First-principles data

We ran r2SCAN+rVV10 on an O atom (in C5H10O2; bonded to H and C; accepting an H bond from O) of reacted tBuCOOH (turned into C6H13O2 (with CH3 from the slab, on Si)) on α-cristobalite SiO2(101) slab terminated by 2.4 Me3SiO and 2.4 OH groups per nm² of surface (adsorbed at a surface density of 0.61 × 10¹⁴ per cm²) (remark: one of several forms of this termination; other products may be lower) and found that its bond length O-H is 0.97 Å, its bond length O-C is 1.44 Å, its hydrogen-bond length from H to its acceptor (accepted from O) is 1.73 Å and its height above the adsorbate-free surface's top heavy atom is -0.8 Å.
When a surface O atom (bonded to H and 2 Al, and to Hf of the adsorbate; donating 2 H bonds to O; level with the adsorbate-free surface's top heavy atom) beside the adsorbed product of the step O-Hf(NEtMe)3* + H2O → O-Hf(NEtMe)2(OH)* + HNEtMe (earlier: Hf(NEtMe)4 binds at O-H and loses NEtMe as HNEtMe) on hydroxylated α-Al2O3(0001) surface with 15.3 bridging OH groups per nm² (adsorbed at a surface density of 0.73 × 10¹⁴ per cm²) is calculated with r2SCAN+rVV10 (remark: the product may have lower forms), the bond length O-H is 0.98 Å, the shortest bond length O-Al is 1.83 Å, the longest bond length O-Al is 2.04 Å, the bond length O-Hf (to the adsorbate) is 2.34 Å and the shortest hydrogen-bond length from H to its acceptor (donated to O) is 2.02 Å.
We ran r2SCAN+rVV10 on a surface O atom (bonded to H and 2 Hf, and to Hf of the adsorbate; donating an H bond to O; 2.6 Å below the adsorbate-free surface's top heavy atom) beside intact adsorbed Hf(OMe)4 on amorphous HfO2 with 6.7 OH per nm² (coverage 0.84 per nm²) (remark: one small patch, and a learned potential made the glass) and found that its bond length O-H is 1.05 Å, its shortest bond length O-Hf is 2.09 Å, its longest bond length O-Hf is 2.29 Å, its bond length O-Hf (to the adsorbate) is 2.32 Å and its hydrogen-bond length from H to its acceptor (donated to O) is 1.40 Å.